Compound, Space group, Theory, Average volume per atom [A^3/atom]
L21 Mn2TiSi, -, r2SCAN meta-GGA, 12
LuTi30C31 (lutetium titanium carbide), "R-3, rhombohedral", DFT (PBEsol), 10